Simulation summary

## orthorhombic SrAg2GeSe4 (I222, no. 23)
HSE06 results
calculated E_gap: 0.73 eV